Simulation summary

TaF5 adsorbed on Ru(0001), with a full layer of H in fcc hollows, coverage 0.99 per nm², intact
functional: vdW-DF2
remark: not checked against measurements; counts from the monomer, though the vapour can be largely dimers
adsorbate binding energy Eb (more negative = stronger binding): -0.29 eV

F2 adsorbed on α-quartz SiO2(0001) with 9.7 geminal silanols per nm², coverage 0.70 per nm², intact
functional: ωB97M-V//r²SCAN+rVV10
remark: the same calculation in r2SCAN+rVV10 missed its lab check; at best metastable, as a reacted form is lower in r2SCAN+rVV10
adsorbate binding energy Eb (more negative = stronger binding): -0.10 eV

hexafluorobutadiene adsorbed on hydroxylated monoclinic ZrO2(-111), with 4.5 bridging OH per nm², non-dissociative adsorption, θ = 0.75 nm⁻²
functional: ωB97M-V//r²SCAN+rVV10
remark: not checked against measurements
adsorbate binding energy Eb (more negative = stronger binding): -1.47 eV

NH3 adsorbed on bare β-Ga2O3(010), coverage 0.73 per nm², intact
functional: HSE06-D3//r²SCAN+rVV10
remark: the surface is metastable, as it has a lower form
adsorbate binding energy Eb (more negative = stronger binding): -1.96 eV

EtNH2 adsorbed on hydroxylated α-Al2O3(0001), with 15.3 bridging OH per nm², non-dissociative adsorption, θ = 0.73 nm⁻²
functional: r²SCAN+rVV10
remark: not checked against measurements
adsorbate binding energy Eb (more negative = stronger binding): -0.63 eV

CuCl adsorbed on Al-terminated θ-CuAl2(001) precovered with 2.7 Al per nm², 1.46 nm² cell
functional: RPBE//rev-vdW-DF2
remark: the same calculation in rev-vdW-DF2 missed its lab check on clean surfaces; the surface itself rearranges; an adsorbed state may be short-lived
adsorption energy ΔE_ads (exothermic negative): -3.24 eV

B₂H₆ on the fully Si–H terminated Si(111) surface, non-dissociative adsorption, θ = 0.87 nm⁻²
functional: HSE06-D3//r²SCAN+rVV10
remark: not checked against measurements
adsorbate binding energy Eb (more negative = stronger binding): -0.23 eV

CH₃NC(CH₃)NCH₂_ads on nickel (111)
functional: optB88-vdW//rev-vdW-DF2
remark: the same calculation in rev-vdW-DF2 missed its lab check
adsorption energy ΔE_ads (exothermic negative): -2.60 eV
E_form (ref. CH₄(g), NH₃(g), H₂(g)): 3.43 eV

(benzene)(1,3-cyclohexadiene)ruthenium adsorbed on bare θ-TaN(0001), ending in Ta, non-dissociative adsorption, θ = 1.12 nm⁻²
functional: rev-vdW-DF2
remark: the same calculation in r2SCAN+rVV10 missed its lab check; partly dissociated, with a bond stretched by over 18%; the surface is metastable, as it has a lower form
adsorbate binding energy Eb (more negative = stronger binding): -4.89 eV

AlCl₃ on a GaN(0001) slab with OH on three out of four top Ga atoms and H₂O on the others, non-dissociative adsorption, θ = 0.95 nm⁻²
functional: ωB97M-V//r²SCAN+rVV10
remark: not checked against measurements; the slab has an unscreened polarization field; counts from the monomer, though the vapour can be largely dimers; the surface is metastable, as it has a lower form; a bond of the surface opens
adsorbate binding energy Eb (more negative = stronger binding): -2.93 eV

CH₂CHCCH on β-Mo₂N(001) with both Mo and N atoms in the terminating layer
functional: rev-vdW-DF2
remark: this method missed its lab check; the program warned about an electronic state
adsorption energy ΔE_ads (exothermic negative): -3.65 eV
formation energy (reference species: CH₄(g), H₂(g)): 3.25 eV

HfCp(NMe2)3 adsorbed on hydroxylated rutile SnO2(110), with 4.7 terminal OH and 4.7 bridging OH per nm², coverage 0.78 per nm², intact
functional: HSE06-D3//r²SCAN+rVV10
remark: not checked against measurements; the gap nearly closes, so it's sensitive to the cell and method; depends on the slab's thickness; at best metastable, as a reacted form is lower in r2SCAN+rVV10
adsorbate binding energy Eb (more negative = stronger binding): -1.01 eV